We ran DFT (r2SCAN) on NaLa2(CO3)3F [P-6m2] and found that its maximum thickness-shear electromechanical coupling coefficient k² is 6.5 %, its largest effective transverse piezoelectric coefficient of a clamped film is 0.83 C/m² and its highest figure of merit for piezoelectric energy harvesting is 6.8 GPa.
We ran r2SCAN + SOC on Ge3TeSe2 [P2_1/m] (remark: The undoped crystal's own electrons and holes change the coefficient by 10 μV/K or more up to 10¹⁸ per cm³ at 300 K, up to 10¹⁹ at 600 K and up to 10²⁰ at 900 K, and the second set's often at heavier doping and lower temperature too. Those values, of which some even have their sign reversed, hang on the gap, and on giving electrons and holes the same relaxation time. r2SCAN usually makes a gap too narrow. HSE06 gives these bands a gap of 0.42 eV) and found that its intrinsic carrier concentration at 300 K is 1.5e+17 per cm³, its intrinsic carrier concentration at 600 K is 4.4e+18 per cm³ and its intrinsic carrier concentration at 900 K is 1.8e+19 per cm³.